DFT results

compound; system; functional; remark; mean length of the bonds involved in the stretch [Å]
α-cristobalite SiO2(101) with a trimethylsiloxy grafting density of 2.4 nm⁻² and 2.4 OH groups per nm²; band of the Hf-Cl stretch of Cl bonded to Hf (2 modes per cell) at the reacting site after the step O-H* + HfCl4 → O-HfCl3* + HCl, lateral cell size 1.6 nm²; DFT-PBEsol; "one of several forms of this termination; the product may have lower forms"; 2.317